orthorhombic PdAuSn8 in C222 was studied in DFT (PBEsol), where its length of lattice vector a equals 6.491 Å, its cell parameter along the b axis equals 11.57 Å, its cell parameter along the c axis equals 6.424 Å, its density equals 8.626 g/cm³, its avg. NN distance r_NN equals 2.795 Å and its min. internuclear distance equals 2.787 Å.
Si substituting for Al (site 1 of 2) in GaAl4P5 in Cm (1 in 12) was studied in DFT (r2SCAN), where its length of lattice vector a equals 6.712 Å, its cell parameter along the b axis equals 19.24 Å, its cell parameter along the c axis equals 3.854 Å, its average bond length at the dopant site (4 nearest neighbors) equals 2.283 Å and its relative change in volume per atom equals -1.190 %.
Nb in Im-3m was studied in DFT (PBE), where its length of lattice vector a equals 3.309 Å, its density equals 8.514 g/cm³, its avg. NN distance r_NN equals 2.866 Å and its mean bond length at the Nb site for 8-fold coordination equals 2.866 Å. Experimentally, it has a = 3.3 Å (293 K, X-ray diffraction) and a density of 8.57 g/cm³ (cubic, 298 K).
Within DFT (PBEsol), an As substitutional on Si (AsSi) (site 1 of 8) in trigonal GeSi2 in P3m1 (substitution level 1/32) is found to have a length of lattice vector a of 3.900 Å, a cell parameter along the c axis of 19.05 Å, an average bond length at the dopant site (4 nearest neighbors) of 2.468 Å and a relative change in volume per atom of 0.214 %.
Within DFT (PBEsol), a sheet of PbTe is found to have a length of lattice vector a of 4.553 Å, an avg. NN distance r_NN of 2.991 Å, a thickness excluding van der Waals radii of 3.359 Å and a mean bond length at the Te site for 5-fold coordination of 3.190 Å.
Within DFT (PBEsol), a Ga substitutional on Zn (GaZn) (site 2 of 5) in rhombohedral Zn5S3Se2 in R3m (x_Ga = 6.67%) is found to have a length of lattice vector a of 3.884 Å, a cell parameter along the c axis of 47.64 Å, an average bond length at the dopant site (4 nearest neighbors) of 2.499 Å and a relative change in volume per atom of 1.382 %.
orthorhombic TaTi3Si2Ge2 in Pmmm was studied in DFT (PBE), where its length of lattice vector a equals 3.650 Å, its cell parameter along the b axis equals 4.579 Å and its cell parameter along the c axis equals 7.542 Å.
A Sn substitutional on P (SnP) in trigonal Ga4N3P in P3m1 (substitution level 1/4) was studied in DFT (PBE), where its length of lattice vector a equals 3.341 Å, its cell parameter along the c axis equals 11.62 Å, its average bond length at the dopant site (4 nearest neighbors) equals 2.580 Å and its relative change in volume per atom equals 1.809 %.
Within DFT (r2SCAN), hexagonal ScSn3 in P6_3/mmc is found to have a length of lattice vector a of 6.300 Å and a cell parameter along the c axis of 5.730 Å.
Within DFT (r2SCAN), triclinic K2WO4 in P-1 is found to have a length of lattice vector a of 6.094 Å, a cell parameter along the b axis of 6.906 Å and a cell parameter along the c axis of 7.540 Å.
trigonal CuAgInSn in P3m1 was studied in DFT (PBEsol), where its length of lattice vector a equals 4.270 Å, its cell parameter along the c axis equals 5.254 Å, its density equals 8.106 g/cm³, its avg. NN distance r_NN equals 2.609 Å and its min. internuclear distance equals 2.581 Å.
A Br substitutional on S (BrS) (next to 3 Zr) in hexagonal ZrMoS4 in P-6m2 (substitution level 1/16) was studied in PBE+D3(BJ), where its length of lattice vector a equals 3.335 Å, its cell parameter along the c axis equals 12.20 Å, its average bond length at the dopant site (3 nearest neighbors) equals 2.741 Å and its relative change in volume per atom equals 1.315 %.
Within DFT (r2SCAN), rhombohedral MgHgTe2 in R3m is found to have a length of lattice vector a of 4.624 Å, a cell parameter along the c axis of 22.43 Å, a density of 5.758 g/cm³, an avg. NN distance r_NN of 2.812 Å and a min. internuclear distance of 2.799 Å.
orthorhombic TiNbO4 in Imm2 was studied in DFT (PBEsol), where its length of lattice vector a equals 3.904 Å, its cell parameter along the b axis equals 6.094 Å, its cell parameter along the c axis equals 9.021 Å, its density equals 3.169 g/cm³, its avg. NN distance r_NN equals 1.886 Å and its min. internuclear distance equals 1.829 Å.
A Zr substitutional on Ta (ZrTa) in orthorhombic TaNbP2 in Imm2 (substitution level 1/9) was studied in DFT (PBEsol), where its length of lattice vector a equals 3.309 Å, its cell parameter along the b axis equals 3.331 Å, its cell parameter along the c axis equals 11.34 Å, its average bond length at the dopant site (6 nearest neighbors) equals 2.568 Å and its relative change in volume per atom equals 0.908 %.
Within DFT (r2SCAN), trigonal Hf2ZrTa3N6 in P3m1 is found to have a length of lattice vector a of 3.039 Å and a cell parameter along the c axis of 16.67 Å.